First-principles data

With r2SCAN ΔSCF on r2SCAN+rVV10 geometries, we obtain for a C atom (bonded to 3 H and N; one of 8 alike) of intact adsorbed Ti(NMe2)4 on clean W(110) (adsorbate coverage of 0.88 per nm²) (remark: its lab check passed, but had no case like this; at best metastable, as a reacted form is lower; the hole is probably overscreened in this small cell; a charge-transfer final state, so the main line may lie higher) a binding energy of the C 1s photoemission line (zero at the Fermi level, calibrated using one measured line) of 286.17 eV.

With r2SCAN ΔSCF on r2SCAN+rVV10 geometries, we obtain for a C atom (bonded to O and Co, and to Ir of the surface; one of 4 alike) of intact adsorbed dicobalt hexacarbonyl tert-butylacetylene on bare Ir(111) (coverage 0.63 per nm²) (remark: its lab check passed, but had no case like this; partly dissociated, with a bond stretched by over 18%; at best metastable, as a reacted form is lower) a binding energy of the C 1s photoemission line (zero at the Fermi level, calibrated using one measured line) of 285.63 eV.

Calculations on a C atom (bonded to H, 2 C and Mg; C-C 1.37 to 1.48 Å, C-Mg 2.34 Å) of intact adsorbed MgCp2 on dried amorphous SiO<sub>2</sub> surface with strained, exposed Si and a free OH density of 1.4 nm⁻² (adsorbate coverage of 0.69 per nm²) with HSE06 ΔSCF on r2SCAN+rVV10 geometries (remark: its lab check passed, but had no case like this; one small patch, and a learned potential made the glass; the surface is metastable, as it has a lower form; partly dissociated, with a bond stretched by over 18%; at best metastable, as a reacted form is lower; less sure, as electrons probably drifted into a level that the hole pulls down) yield a BE(C 1s) relative to E<sub>vac</sub> of the surface prior to adsorption (single-line experimental calibration) of 290.90 eV.

Calculations on a C atom (in CH3O; bonded to 3 H and O) of reacted SiMe3(OMe) (split into C3H9Si (on Si and Ti) and CH3O (on Ti)) on clean C54 TiSi<sub>2</sub>(001) surface (adsorbate coverage of 0.64 per nm²) with r2SCAN ΔSCF on r2SCAN+rVV10 geometries (remark: its lab check passed, but had no case like this; the thin slab distorts; the surface is metastable, as it has a lower form; other products may be lower) yield a binding energy of the C 1s photoemission line (zero at the Fermi level, calibrated using one measured line) of 286.60 eV.

With r2SCAN ΔSCF on r2SCAN+rVV10 geometries, we obtain for a C atom (bonded to 3 H and C; one of 3 alike) of intact adsorbed dicobalt hexacarbonyl tert-butylacetylene on hydroxylated monoclinic ZrO2(-111), with 4.5 bridging OH per nm² (coverage 0.75 per nm²) (remark: its lab check passed, but had no case like this; at best metastable, as a reacted form is lower; less sure, as electrons probably drifted into a level that the hole pulls down) a BE(C 1s) relative to E<sub>vac</sub> of the surface prior to adsorption (single-line experimental calibration) of 289.70 eV.

Calculations on a C atom (in C9H17N2Zr; bonded to H, 2 C and Zr; one of 5 alike) of the adsorbed product of the step ZrCp(NMe2)3 → Zr(C5H5)(NMe2)2* + NMe2* on Ge(100)-p(2×2) (clean, buckled dimers) (adsorbate coverage of 0.78 per nm²) with HSE06 ΔSCF on r2SCAN+rVV10 geometries (remark: its lab check passed, but had no case like this; the product may have lower forms; less sure, as electrons probably drifted into a level that the hole pulls down) yield a BE(C 1s) relative to E<sub>vac</sub> of the surface prior to adsorption (single-line experimental calibration) of 290.04 eV.

With RPBE ΔSCF on r2SCAN+rVV10 geometries, we obtain for a C atom (in C14H18Ru; bonded to 3 H and C; one of 2 alike) of reacted Ru(EtCp)2 (rearranged) on clean Ru(0001) (adsorbate coverage of 0.99 per nm²) (remark: its lab check passed, but had no case like this; other products may be lower; the hole is probably overscreened in this small cell; a charge-transfer final state, so the main line may lie higher) a binding energy of the C 1s photoemission line (zero at the Fermi level, calibrated using one measured line) of 285.47 eV.

Calculations on a C atom (in C8H19N2Ta; bonded to 2 H, N and C; C-N 1.46 Å, C-C 1.52 Å) of the adsorbed product of the step O-H* + O-Ta(NtBu)(NEt2)2* → (O)2Ta(NtBu)(NEt2)* + HNEt2 (earlier: Ta(NtBu)(NEt2)3 binds at O-H and loses NEt2 as HNEt2) on amorphous Ta2O5 with 4.7 OH per nm² (coverage 0.79 per nm²) with PBEsol ΔSCF on r2SCAN+rVV10 geometries (remark: its lab check passed, but had no case like this; one small patch, and a learned potential made the glass; the surface is metastable, as it has a lower form; the product may have lower forms) yield a BE(C 1s) relative to E<sub>vac</sub> of the surface prior to adsorption (single-line experimental calibration) of 290.02 eV.

With PBEsol ΔSCF on r2SCAN+rVV10 geometries, we obtain for a C atom (in C8H20N2OTa; bonded to 2 H, N and C; one of 2 alike) of the adsorbed product of the step O-Ta(NtBu)(NEt2)2* + H2O → O-Ta(NtBu)(NEt2)(OH)* + HNEt2 (earlier: Ta(NtBu)(NEt2)3 binds at O-H and loses NEt2 as HNEt2) on hydroxylated m-HfO<sub>2</sub>(-111) slab with 2.3 singly coordinated and 2.3 bridge-bonded OH groups per nm² of surface (adsorbate coverage of 0.76 per nm²) (remark: its lab check passed, but had no case like this; the product may have lower forms) a BE(C 1s) relative to E<sub>vac</sub> of the surface prior to adsorption (single-line experimental calibration) of 290.99 eV.

With PBEsol ΔSCF on r2SCAN+rVV10 geometries, we obtain for a C atom (in C2H5; bonded to 2 H and C, and to Zn of the surface) of reacted AlEt3 (split into C4H10Al (on O) and C2H5 (on Zn)) on hydroxylated wurtzite ZnO(0001), with 5.6 bridging OH per nm² (coverage 0.92 per nm²) (remark: its lab check passed, but had no case like this; the slab has an unscreened polarization field; the slab's own field lowers the top's lines by roughly 0.2 eV against the substrate's; other products may be lower) a BE(C 1s) relative to E<sub>vac</sub> of the surface prior to adsorption (single-line experimental calibration) of 286.70 eV.

With HSE06 ΔSCF on r2SCAN+rVV10 geometries, we obtain for a C atom (in C4H10Ga; bonded to 3 H and C; 3.0 Å above the adsorbate-free surface's top heavy atom) of reacted GaEt3 (split into C4H10Ga (on O) and C2H5 (on Ga)) on bare β-Ga<sub>2</sub>O<sub>3</sub> (010) surface (adsorbate coverage of 0.73 per nm²) (remark: its lab check passed, but had no case like this; the surface is metastable, as it has a lower form; other products may be lower) a BE(C 1s) relative to E<sub>vac</sub> of the surface prior to adsorption (single-line experimental calibration) of 290.75 eV.